clean monoclinic HfO2 (-111) surface, reaction H2 → H* + H* (dissociative adsorption), 1.31 nm² cell
functional: r2SCAN+rVV10
remark: charges from the smooth valence density
Bader partial charge q of the Hf reaction center in the transition state: 2.62 e
Bader partial charge q of the O reaction center in the transition state: -1.24 e